Simulation summary

Cl substituting for Sc at the Σ3 (112)[1-10] symmetric tilt grain boundary in L12 Al3Sc (one solute atom per 1.64 nm²) was studied in RPBE (remark: not checked against measurements), where its segregation energy at the most stable site, relative to a substitutional site in bulk Al3Sc (negative = favorable segregation) equals -1.53 eV. Cl replacing Al at the coincidence heterointerface of Al3Sc(111) and the Ta-terminated (0001) face of WC-prototype TaN (1 solute per 0.87 nm², 1:4 surface unit cell match, twist angle 0°, TaN strain -1.6% and -1.6%) was studied in RPBE (remark: not checked against measurements; an idealized interface, with no sites tried inside the TaN), where its segregation energy at the most stable site, relative to a substitutional site in bulk Al3Sc (negative = favorable segregation) equals -0.31 eV.